{"compound": "KB3P4", "space_group": "P-42_1m", "method": "r2SCAN+rVV10", "volume [Å³ per atom]": 15.5}